Compound; Case; Functional; Remark; Result
(2×1)-reconstructed Si(100) carrying one H on every dimer atom; "etch step H(g) → H (on its neighbour Si), with the surface's Si-Si parted (the first reaction of H• near the Ge-Si back bond of (*Si)2(*SiH)GeH; Ge in place of the reacting Si atom), 1.18 nm² cell"; r²SCAN+rVV10; -; reaction ZPE change, ΔZPE_rxn (product minus separated reactants) 0.18 eV
Ge monolayer on Si(001)-(2×1), bare except at the reaction site; "reaction SiHCl* → SiCl* + H* (decomposition of an adsorbed fragment; the group's H moves to a surface Ge atom that is bonded to its site) bridging neighbouring atoms of two dimers in one row (Ge and Ge), 2.36 nm² cell"; r²SCAN+rVV10; "a state with two lone dangling bonds may have a lower, spin-polarized form; the initial surface has a lower form"; ZPE correction to the reaction energy -0.02 eV
α-cristobalite SiO2(101) with 4.9 single silanols per nm²; "reaction O-Hf(NEt2)3* + O → O-Hf(NEt2)2(NEtCHMe)* + OH (hydrogen abstraction by a radical; following O-H* + Hf(NEt2)4 → O-Hf(NEt2)3* + HNEt2; the grafted Hf is bonded to one O and one OH of the surface), 1.63 nm² cell"; r²SCAN+rVV10; -; zero-point vibrational energy (ZPVE) correction to the reaction energy between separated reactants and separated products -0.16 eV